Calculated properties

Na3FeSc2Ir2O9 [P6_3/mmc] by DFT-r2SCAN → ΔH_f -2.08 eV/atom
BeGe2P2 [Pnna] by r2SCAN+rVV10 → ΔH_f -0.20 eV/atom
Fe3CoAs4 [Pm] by DFT-r2SCAN → ΔH_f -0.11 eV/atom
CuS2 [C2/m] by DFT-r2SCAN → ΔH_f -0.17 eV/atom
Pt4Au5P [P-42m] by DFT-r2SCAN → ΔH_f -0.12 eV/atom
Al5BiP4 [P2_1] by DFT-r2SCAN → ΔH_f -0.55 eV/atom
Sc2MnAlBi [P4/nmm] by r2SCAN+rVV10 → ΔH_f -0.48 eV/atom
NbNi3Se5 [C2/m] by r2SCAN+rVV10 → ΔH_f -0.48 eV/atom
GaSb3O6 [P2_1/m] by r2SCAN+rVV10 → ΔH_f -1.57 eV/atom
Hf3TiN5 [P-1] by DFT-r2SCAN → ΔH_f -1.80 eV/atom
TiBe [Pm-3m] by DFT-PBEsol → ΔH_f -0.14 eV/atom
CuTiNbO5 [P2_1] by DFT-r2SCAN → ΔH_f -2.57 eV/atom